Formula, Space group, Theory, Lowest zone-center optical phonon frequency (negative if imaginary) [cm^-1]
Ta5MoHf4Si6, P3, PET-OMAD-S (machine-learned potential), 60.07